First-principles data

crystal & system & method & remark & ruthenium 3d5/2 core-electron binding energy shift (ΔCEBE) from the same level in the substrate [eV] \\
\hline
bare RuAl(110) surface & surface Ru atom (bonded to 6 Al and 4 Ru, and to O of the adsorbate; level with the adsorbate-free surface's top heavy atom) beside intact adsorbed acetic acid, adsorbed at an areal density of 1.00/nm² & PBEsol ΔSCF on r²SCAN+rVV10 geometries & its lab check passed, but had no case like this & -0.01 \\